Calculated properties

PET-OMat-S (machine-learned potential) run on tetragonal GeBiSbSe₄ [I4̄m2] finished: mean atomic volume = 28 Å³/atom
PET-OMat-S (machine-learned potential) run on monoclinic magnesium manganese sulfide MgMnS₂ [C2/m] finished: mean atomic volume = 18 Å³/atom
PBEsol run on trigonal gallium aluminum nitride Ga₂AlN₃ [P3m1], -2% uniaxial strain along [11-20] finished: mean atomic volume = 11 Å³/atom
PBEsol run on tetragonal zirconium silver germanide ZrAgGe [I4/mmm] finished: mean atomic volume = 18 Å³/atom
PET-MAD-S 1.6 (machine-learned potential) run on tetragonal cadmium zinc telluride CdZnTe₂ [P4̄m2] finished: mean atomic volume = 32 Å³/atom
r2SCAN+D3(BJ) run on trigonal Hg₂Mg₄Se₃Te₃ [P3m1] finished: mean atomic volume = 30 Å³/atom
PBE+D3(BJ) run on hexagonal NbMoS₂Se₂ [P6̄m2] finished: mean atomic volume = 19 Å³/atom
PBE+D3(BJ) run on Ca6P3Br2Cl [P31m] finished: mean atomic volume = 29 Å³/atom
PBE+U run on orthorhombic rubidium iron oxide Rb₂Fe₂O₃ [Pnma] finished: mean atomic volume = 22 Å³/atom
PET-OMat-S (machine-learned potential) run on NiY2SnS6 [P-6m2] finished: mean atomic volume = 24 Å³/atom
PET-MAD-S 1.6 (machine-learned potential) run on trigonal Ga₄N₃As [P3m1], +1.5% uniaxial strain along [1-100] finished: mean atomic volume = 14 Å³/atom
SevenNet-l3i5 (machine-learned potential) run on trigonal Al₃As₂Sb [P3m1], +0.75% uniaxial strain along [1-100] finished: mean atomic volume = 26 Å³/atom
PBE run on InGaAlAs3 [Cm] finished: mean atomic volume = 26 Å³/atom
PBE+rVV10L run on trigonal hafnium telluride HfTe₂ [P3̄m1], -2% biaxial strain in the (0001) plane finished: mean atomic volume = 29 Å³/atom
MEAM (force field) run on tetragonal FeCo₄Ni₃ intermetallic [P4̄m2] finished: mean atomic volume = 11 Å³/atom
PBE run on cubic manganese antimonide Mn₃Sb [Pm3̄m] finished: mean atomic volume = 14 Å³/atom